First-principles data

1. SnGe4Si(11-20) surface (P3m1), H-terminated 4.1 Å slab: PBEsol E_surf with the bulk solid and H2 molecules as reference states 0.294 J/m^2
2. chalcopyrite AgInS2 (I-42d), (110) surface, 8.2 Å film: PBE (remark: doubtful: it includes the strain energy of another functional's geometry) γ_surf 0.3 J/m^2
3. Y3Al2InN6 (P31m): PBEsol calculated largest Eg near the Fermi energy 1.197 eV, calculated HOMO-LUMO energy gap ΔEHL 1.197 eV
4. β-trisilicon tetranitride(0001) surface (P6_3/m), 7.3 Å thick layer: PBE ionization potential 5.8 eV